Simulation summary

r2SCAN predicts that a neutral C interstitial defect in hexagonal Ni$_6$In$_2$BiSb (No. 187) (simulation box of 30 atoms) has a density of states N(E) averaged over approximately E$_F$ ± 0.4 eV of 0.533 states/eV per atom. HSE06 predicts that a N substitutional on P in B8 aluminum monophosphide (1-in-24 replacement) (remark: doubtful) has a density of states N(E) averaged over approximately E$_F$ ± 0.4 eV of 0.104 states/eV per atom. r2SCAN predicts that a P substitutional on S (site 3 of 3) in rhombohedral Sc$_2$Ge$_3$S$_3$Te$_3$ (No. 160) (16.7% P substitution) has a density of states N(E) averaged over approximately E$_F$ ± 0.4 eV of 0.263 states/eV per atom. r2SCAN+SOC gives a neutral Pt vacancy (site 1 of 4) in tetragonal Hf$_2$Pt$_9$Bi (No. 123) (simulation box of 24 atoms) a density of states N(E) averaged over approximately E$_F$ ± 0.4 eV of 0.420 states/eV per atom. HISS predicts that a Zn substitutional on Ni (10-fold site) in tetragonal VNi$_5$In (No. 123) (1-in-20 replacement) has a density of states N(E) averaged over approximately E$_F$ ± 0.4 eV of 0.457 states/eV per atom. r2SCAN+rVV10 gives a Ga substitutional on Al (next to 6 Al and 6 Cu) in rhombohedral NiCu$_2$Al$_2$ (No. 160) (1-in-14 replacement) a density of states N(E) averaged over approximately E$_F$ ± 0.4 eV of 0.473 states/eV per atom. r2SCAN gives UPS (P4/nmm) a density of states N(E) averaged over approximately E$_F$ ± 0.4 eV of 0.831 states/eV per atom, a spin polarization P close to the Fermi level of 79.82 % and a largest atomic spin magnetic moment of 2.417 Bohr magnetons. As measured, it has an ordered moment of 1.6 μB (ZrSiS type, for U). HISS gives a neutral Ta vacancy (site 1 of 2) in trigonal HfTa$_2$Nb$_3$C$_6$ (No. 156) (simulation box of 48 atoms) a density of states N(E) averaged over approximately E$_F$ ± 0.4 eV of 0.230 states/eV per atom. r2SCAN gives tetragonal W$_2$Pd (No. 129) a density of states N(E) averaged over approximately E$_F$ ± 0.4 eV of 0.794 states/eV per atom, a Hill-averaged shear modulus G$_H$ of 46.85 GPa, an isotropic Young's modulus in the Voigt–Reuss–Hill (VRH) scheme of 133.1 GPa, an elastic modulus C$_{11}$ of 354.0 GPa, an elastic modulus C$_{12}$ of 285.2 GPa and an elastic modulus C$_{13}$ of 215.6 GPa. r2SCAN gives a neutral Y vacancy (4-fold site) in Y3Zn (P4/mmm) (32-atom cell) a density of states N(E) averaged over approximately E$_F$ ± 0.4 eV of 1.240 states/eV per atom. vdW-DF2 gives orthorhombic ordered W$_{0.75}$Mo$_{0.25}$N (No. 31) a density of states N(E) averaged over approximately E$_F$ ± 0.4 eV of 0.548 states/eV per atom. PBEsol gives MoIr2Al8 (Immm) a density of states N(E) averaged over approximately E$_F$ ± 0.4 eV of 0.255 states/eV per atom.